Computed values

With GGA-PBEsol, we obtain for TaNbFe<sub>2</sub>Ni<sub>4</sub> in Pmma (SL with (m, n) = (2, 2)) an average bond length from Nb to its 12 closest atoms of 2.558 Å.